Within HISS, a vacancy of Si in α-quartz SiO2 in P3221 (net spin 0 μB at charge -2 and 1 μB at charge -3) (remark: a lower electronic state was found; an unsure charge correction; such values missed their lab check) is found to have an E(q = -2, Req of q = -3) − E(q = -2, Req of q = -2) of 4.34 eV.
A hafnium self-interstitial in monoclinic HfO2 (total spin moment of 0 μB in the 0 charge state and 1 μB in the -1 charge state) was studied in HISS (remark: a lower electronic state was found; from an extrapolated curve; such values missed their lab check), where its E(q = -1, Req of q = 0) − E(q = -1, Req of q = -1) equals 1.00 eV and its Huang–Rhys factor on the q = -1 potential energy surface, starting from the q = 0 structure equals 45.
Within r²SCAN, Sb on Si's site in β-Si3N4 in P63/m (net spin 1 μB at charge -2 and 0 μB at charge -3) (remark: it has rearranged away from the named sites; such values missed their lab check) is found to have an E(q = -2, Req of q = -3) − E(q = -2, Req of q = -2) of 1.52 eV and an E(q = -3, Req of q = -2) − E(q = -3, Req of q = -3) of 1.08 eV.
An osmium-on-gallium substitution in wurtzite GaN (total spin moment of 1 μB in the +2 charge state and 0 μB in the +1 charge state) was studied in HSE (remark: such values missed their lab check), where its E(q = +2, Req of q = +1) − E(q = +2, Req of q = +2) equals 0.51 eV, its Huang–Rhys factor on the q = +2 potential energy surface, starting from the q = +1 structure equals 10, its 1D effective phonon energy ħΩ, charge +2, +2/+1 CCD equals 41 meV, its E(q = +1, Req of q = +2) − E(q = +1, Req of q = +1) equals 0.52 eV, its Huang–Rhys factor on the q = +1 potential energy surface, starting from the q = +2 structure equals 11 and its 1D effective phonon energy ħΩ, charge +1, +2/+1 CCD equals 41 meV.
Interstitial Co in 4H-SiC in P63mc (net spin 1 μB at charge 0 and 0 μB at charge -1) was studied in DD-r2SCAN (remark: one charge is never the lowest (negative U); such values missed their lab check), where its E(q = 0, Req of q = -1) − E(q = 0, Req of q = 0) equals 0.36 eV, its Huang–Rhys factor on the q = 0 potential energy surface, starting from the q = -1 structure equals 5.3, its 1D effective phonon energy ħΩ, charge 0, 0/-1 CCD equals 60 meV, its E(q = -1, Req of q = 0) − E(q = -1, Req of q = -1) equals 0.34 eV, its Huang–Rhys factor on the q = -1 potential energy surface, starting from the q = 0 structure equals 4.9 and its 1D effective phonon energy ħΩ, charge -1, 0/-1 CCD equals 60 meV.